DFT results

- NbGa (Cmcm, orthorhombic): DFT (r2SCAN) states at the Fermi level 0.24 per eV per atom
- Nd2Zr2O7 (Fd-3m, cubic): DFT (r2SCAN) mean Bader basin volume (Nd) 16.4 Å³, mean Bader basin volume (Zr) 10.1 Å³, mean Bader basin volume (O) 14.3 Å³
- CaFeTaO5 (C2/c, monoclinic): hybrid DFT (HSE06) computed least direct gap 4.31 eV, computed band gap with spin-orbit coupling 4.27 eV
- SrIrGeSi2 (I4mm, tetragonal): DFT (r2SCAN) shear modulus 51.1 GPa, Young's modulus 132 GPa, Poisson ratio 0.29, density 7.20 g/cm³, hydrostatic bulk modulus 107 GPa, universal anisotropy index 0.06
- Ba2EuO4 (I4/mmm, tetragonal): DFT (r2SCAN) unscreened plasma energy of free electrons 1.87 eV, least unscreened plasma energy over polarisations 0.02 eV, lowest plasmon 0.97 eV, width of clear window above plasmon 0.00 eV, sunlight absorbed by an opaque piece 75 %, daylight through a 10 nm film 48 %
- Sr17Ta10S42 (P1): r²SCAN+rVV10 electron density of states mass 7.1 m_e, effective density of conduction states at 300 K 4.8e+20 per cm³, distance to the next conduction band 0.01 eV, hole mass 23 m_e, hole density of states mass 6.1 m_e, effective density of valence states at 300 K 3.8e+20 per cm³
- SrMnO2Cl (Cmcm, orthorhombic): r²SCAN+U shifted to the HSE06 gap onset of direct absorption at 1 per μm 5.03 eV, computed onset above band gap 0.10 eV, onset of direct absorption at 10 per μm 5.62 eV, direct absorption at 589 nm 0.00 per μm, efficiency of an ideal solar cell 0.5 μm thick by direct absorption 0.0 %
- Li4PbGeO6 (C2, monoclinic): DFT (r2SCAN) volume 9.7 Å³/atom
- Cs2Cu2USe4 (C2/m, monoclinic): r²SCAN+rVV10 electrons per atom (filled shells, Cs 5p) 6.0, band centre from the valence band top (filled shells, Cs 5p) -9.50 eV, electrons per atom (filled shells, Cu 3d) 9.8, band centre from the valence band top (filled shells, Cu 3d) -2.25 eV, electrons per atom (filled shells, U 6d) 2.4, electrons per atom (filled shells, U 5f) 3.0
- Ca2MgGa4Al3 (P-4m2): DFT (r2SCAN) quadrupole coupling size (Mg) 3.98 MHz, highest NQR line (Mg) 1.20 MHz
- Ni2FeGe (F-43m): DFT (r2SCAN) site moments (Fe) 2.54 μB, site moments (Ge) -0.04 μB
- SrPd3AgAu (P-6m2, hexagonal): DFT (r2SCAN) width of hyperbolic range 0.00 eV, mean interband ε2 from 800 to 2500 nm 26
- LaPt3Ge (P4mm): DFT (r2SCAN) reflectance (450 nm) 49 %, reflectance (550 nm) 52 %, reflectance (633 nm) 58 %, reflectance (650 nm) 59 %
- TiTaVRh (P4mm, tetragonal): DFT (r2SCAN) sizes of spin moments (with spin-orbit coupling, V) 0.90 μB
- Co2Pt (Cm, monoclinic): DFT (r2SCAN) states at Fermi level with spin-orbit coupling 0.80 per eV per atom, cohesive energy with spin-orbit coupling 4.85 eV/atom
- Ba2Ta2TeO10 (Pbca, orthorhombic): r²SCAN shifted to the HSE06 gap refractive index at long wavelengths 1.91, electronic permittivity 3.65, refractive index at 589 nm 1.94, birefringence at long wavelengths 0.041, birefringence at 589 nm 0.043, Abbe number 41